Ti4O (Pm-3m, cubic) / mBEEF / near-Fermi-level density of states (DOS, window half-width ≈ 0.4 eV) 0.796 states/eV per atom
platinum(II) sulfate (PtSO4) (I-4, tetragonal) / DFT (r2SCAN) / effective mass of electrons 3.63 m₀
NaLa2TaS6 (P21/c, monoclinic) / DFT-PBEsol (remark: doubtful) / total (electronic + ionic) dielectric constant 34.0
RhCu2Al3 (P-3m1, trigonal) / hybrid DFT (HSE06) (remark: without LO-TO splitting) / highest optical phonon frequency at Γ 310 1/cm
PdAuCuSn2 (P3m1, trigonal) / WC / near-Fermi-level density of states (DOS, window half-width ≈ 0.2 eV) 0.334 states/eV per atom
ScHfAu4 (P4/mmm) / PET-MAD-S 1.6 (machine-learned potential) / GH 42.85 GPa / Young's modulus E in the Hill approximation 115.9 GPa / C11 150.6 GPa / C12 126.0 GPa / C13 99.60 GPa / C33 236.2 GPa
Cd5ZnSe2Te4 (P3m1, trigonal) / PBEsol+U / computed smallest valence-to-conduction band gap at the same k-point 0.282 eV
TiRh4Zn2Mg (P4/mmm, tetragonal) / DFT (r2SCAN) / ρ 9.206 g/cm^3 / mean nearest-neighbor separation 2.613 Å / lattice parameter a 4.272 Å / lattice parameter c 6.074 Å / average Mg-site bond length (8 nearest neighbors) 2.637 Å
CdMg2O3 (P-3m1, trigonal) / HLE16 / computed energy band gap 2.93 eV
rhombohedral barium bismuthate, (11-20) plane strained biaxially by +2.25%, remaining dimensions unchanged / DFT (r2SCAN) (remark: doubtful: the cells may differ in a second way, such as a distortion that only some of them made, so their differences needn't come from the stated change) / lowest zone-centre optic mode frequency (negative when imaginary) 51.41 1/cm
γ-H4NBr, -0.75% axial strain in the [100] direction / HSE06+D3 / computed smallest valence-to-conduction band gap at the same k-point 5.691 eV / strain energy per atom 0.048 meV per atom / uniaxial stress (+ tensile, − compressive) -0.179 GPa
AuAg2 (C2/m, monoclinic), (001) in-plane biaxial strain of -0.75% / DFT (r2SCAN) / maximum first-shell Ag–neighbour separation r_max 2.929 Å / εzz (z normal to the (001) plane) 0.962 %
Sr2CaSe3 (P-3m1, trigonal) / DFT (LDA) / formation energy from the elements -2.10 eV per atom
copper(I) tetracyanoborate (CuBC4N4) (P-43m, cubic) / HISS / computed energy band gap 5.49 eV
ScPtAu (I4mm) / PET-OMat-S (machine-learned potential) / V/N 18.0 Å³/atom
RbCu3Se2 (P-3m1, trigonal) / hybrid DFT (HSE06) / formation energy from the elements -0.61 eV per atom
ScInS2 (P63/mmc, hexagonal), (0001) in-plane biaxial strain of -4.5% / DFT-PBEsol / lowest zone-centre optic mode frequency (negative when imaginary) 35.31 1/cm
MgZn2CdS2Se2 (Pm) / DFT (r2SCAN) / orientationally averaged electronic relative permittivity εr,∞ 5.381 / directionally averaged long-wavelength refractive index 2.320
BaPbWO6 (P312, trigonal) / DD-RSH-CAM / computed energy band gap 3.68 eV
Zr4AuGe (I422, tetragonal) / r²SCAN+SOC / formation energy from the elements -0.60 eV per atom
NaCl-type tin selenide, -3% axial strain in the [111] direction / optPBE-vdW / lowest zone-centre optic mode frequency (negative when imaginary) -42.31 1/cm
GaP3 (R-3m) / DFT (LDA) / near-Fermi-level density of states (DOS, window half-width ≈ 0.2 eV) 0.156 states/eV per atom
LiNbSeO6 (R3, rhombohedral) / DFT-PBEsol (remark: doubtful: two programs disagree under PBEsol; without LO-TO splitting) / highest optical phonon frequency at Γ 858 1/cm
LaIn2BiTe3S (Pm, monoclinic) / DFT (r2SCAN) / V/N 34.8 Å³/atom
chalcopyrite zinc silicon arsenide, P = 2 GPa / DFT-PBEsol (remark: doubtful) / total (electronic + ionic) dielectric constant 14.1
Na4PdPtSe4 (Cm, monoclinic) / DFT-PBEsol / bulk modulus 35 GPa
Ca3Sc2O6 (I4/mmm, tetragonal), lattice parameters set to Ca3Al2O6 values / DFT (r2SCAN) / lowest zone-centre optic mode frequency (negative when imaginary) 82.93 1/cm / orientationally averaged electronic relative permittivity εr,∞ 3.957 / directionally averaged long-wavelength refractive index 1.989 / extraordinary minus ordinary refractive index -0.019
TiNb5 (P-6m2, hexagonal) / DFT (LDA) / formation energy from the elements 0.18 eV per atom
Ti3WN2 (Imm2, orthorhombic) / DFT (r2SCAN) / λe-ph 0.671 / electron mean free path λ (300 K) 2.203 nm
NbPdPt (I4mm, tetragonal) / PET-OMat-S (machine-learned potential) / V/N 16.4 Å³/atom
ReB2-type RuB2 (P63/mmc) / PET-OMAD-S (machine-learned potential) (remark: without LO-TO splitting) / highest optical phonon frequency at Γ 720 1/cm
Hg2Zn2Se3Te (Cm), +2.4% biaxial strain in the (001) plane / PET-MAD-S 1.6 (machine-learned potential) / lowest zone-centre optic mode frequency (negative when imaginary) 21.12 1/cm